{"formula": "Th3As4", "sg": "I-43d", "case": "carriers: electrons", "xc": "PBEsol, with the gap widened to HSE06's", "ion-clamped dielectric constant (Eg increased to the HSE06 value)": 22.9, "static dielectric constant with the band gap corrected to the HSE06 value": 35.8}
{"formula": "gallium aluminum antimonide GaAlSb₂", "sg": "#115", "case": "carriers: electrons", "xc": "PBEsol, with the gap widened to HSE06's", "ion-clamped dielectric constant (Eg increased to the HSE06 value)": 11.8, "static dielectric constant with the band gap corrected to the HSE06 value": 13.0}
{"formula": "SiTe2", "sg": "I-42d", "case": "carriers: electrons", "xc": "PBEsol, with the gap widened to HSE06's", "ion-clamped dielectric constant (Eg increased to the HSE06 value)": 7.6, "static dielectric constant with the band gap corrected to the HSE06 value": 10.0}
{"formula": "Hg₂GeSe₄", "sg": "#121", "case": "carriers: holes", "xc": "PBEsol, with the gap widened to HSE06's", "ion-clamped dielectric constant (Eg increased to the HSE06 value)": 8.4, "static dielectric constant with the band gap corrected to the HSE06 value": 16.1}
{"formula": "1T-stannic selenide", "sg": "#164", "xc": "PBEsol, with the gap widened to HSE06's", "ion-clamped dielectric constant (Eg increased to the HSE06 value)": 9.7, "static dielectric constant with the band gap corrected to the HSE06 value": 17.7}
{"formula": "LiTaRhIn", "sg": "F-43m", "case": "carriers: holes", "xc": "PBEsol, with the gap widened to HSE06's", "ion-clamped dielectric constant (Eg increased to the HSE06 value)": 19.0, "static dielectric constant with the band gap corrected to the HSE06 value": 31.9}
{"formula": "Be2AsN3", "sg": "Imm2", "case": "carriers: holes", "xc": "PBEsol, with the gap widened to HSE06's", "ion-clamped dielectric constant (Eg increased to the HSE06 value)": 4.6, "static dielectric constant with the band gap corrected to the HSE06 value": 8.9}
{"formula": "zinc beryllium selenide ZnBe₃Se₄", "sg": "#25", "case": "carriers: holes", "xc": "PBEsol, with the gap widened to HSE06's", "ion-clamped dielectric constant (Eg increased to the HSE06 value)": 5.7, "static dielectric constant with the band gap corrected to the HSE06 value": 7.9}
{"formula": "alpha-PbO2-type tin(IV) oxide", "case": "carriers: electrons", "xc": "PBEsol, with the gap widened to HSE06's", "ion-clamped dielectric constant (Eg increased to the HSE06 value)": 4.1, "static dielectric constant with the band gap corrected to the HSE06 value": 12.3}
{"formula": "MoS₂ (moly disulfide)", "sg": "#194", "case": "carriers: holes", "xc": "PBEsol, with the gap widened to HSE06's", "ion-clamped dielectric constant (Eg increased to the HSE06 value)": 11.5, "static dielectric constant with the band gap corrected to the HSE06 value": 11.7}
{"formula": "NbCoSn half-Heusler", "case": "carriers: holes", "xc": "PBEsol, with the gap widened to HSE06's", "ion-clamped dielectric constant (Eg increased to the HSE06 value)": 20.7, "static dielectric constant with the band gap corrected to the HSE06 value": 33.1}
{"formula": "AlSi7C7N", "sg": "R3m", "case": "carriers: electrons", "xc": "PBEsol, with the gap widened to HSE06's", "ion-clamped dielectric constant (Eg increased to the HSE06 value)": 6.1, "static dielectric constant with the band gap corrected to the HSE06 value": 9.8}
{"formula": "lithium holmium sulfide LiHoS₂", "sg": "#113", "xc": "PBEsol, with the gap widened to HSE06's", "remark": "4f levels left out", "ion-clamped dielectric constant (Eg increased to the HSE06 value)": 5.3, "static dielectric constant with the band gap corrected to the HSE06 value": 16.2}
{"formula": "BeP₂ (beryllium diphosphide)", "sg": "#14", "case": "carriers: electrons", "xc": "PBEsol, with the gap widened to HSE06's", "ion-clamped dielectric constant (Eg increased to the HSE06 value)": 8.2, "static dielectric constant with the band gap corrected to the HSE06 value": 8.5}
{"formula": "WSe₂ (tungsten(IV) selenide)", "sg": "#160", "case": "carriers: electrons", "xc": "PBEsol, with the gap widened to HSE06's", "ion-clamped dielectric constant (Eg increased to the HSE06 value)": 12.3, "static dielectric constant with the band gap corrected to the HSE06 value": 12.5}
{"formula": "AgAl₂AsTe₂", "sg": "#119", "case": "carriers: holes", "xc": "PBEsol, with the gap widened to HSE06's", "ion-clamped dielectric constant (Eg increased to the HSE06 value)": 8.1, "static dielectric constant with the band gap corrected to the HSE06 value": 10.0}
{"formula": "rubidium lead oxide Rb₂PbO₃", "sg": "#36", "case": "carriers: electrons", "xc": "PBEsol, with the gap widened to HSE06's", "ion-clamped dielectric constant (Eg increased to the HSE06 value)": 3.3, "static dielectric constant with the band gap corrected to the HSE06 value": 10.7}
{"formula": "Si₂BP", "sg": "#122", "xc": "PBEsol, with the gap widened to HSE06's", "ion-clamped dielectric constant (Eg increased to the HSE06 value)": 10.1, "static dielectric constant with the band gap corrected to the HSE06 value": 11.7}
{"formula": "Be₄Te₃S", "sg": "#121", "case": "carriers: holes", "xc": "PBEsol, with the gap widened to HSE06's", "ion-clamped dielectric constant (Eg increased to the HSE06 value)": 6.4, "static dielectric constant with the band gap corrected to the HSE06 value": 7.9}
{"formula": "beryllium aluminum carbide BeAl₂C₂", "sg": "#115", "case": "carriers: electrons", "xc": "PBEsol, with the gap widened to HSE06's", "ion-clamped dielectric constant (Eg increased to the HSE06 value)": 6.8, "static dielectric constant with the band gap corrected to the HSE06 value": 15.3}
{"formula": "BeGa2SnAs4", "sg": "I-4", "case": "carriers: electrons", "xc": "PBEsol, with the gap widened to HSE06's", "ion-clamped dielectric constant (Eg increased to the HSE06 value)": 11.5, "static dielectric constant with the band gap corrected to the HSE06 value": 13.3}
{"formula": "silver indium selenide AgIn₅Se₈", "sg": "#111", "xc": "PBEsol, with the gap widened to HSE06's", "ion-clamped dielectric constant (Eg increased to the HSE06 value)": 7.1, "static dielectric constant with the band gap corrected to the HSE06 value": 10.9}
{"formula": "BaSe2", "sg": "C2/c", "xc": "PBEsol, with the gap widened to HSE06's", "ion-clamped dielectric constant (Eg increased to the HSE06 value)": 6.4, "static dielectric constant with the band gap corrected to the HSE06 value": 11.4}
{"formula": "Tm3Ag3Sb4", "sg": "I-43d", "case": "carriers: holes", "xc": "PBEsol, with the gap widened to HSE06's", "remark": "4f levels left out", "ion-clamped dielectric constant (Eg increased to the HSE06 value)": 22.3, "static dielectric constant with the band gap corrected to the HSE06 value": 33.5}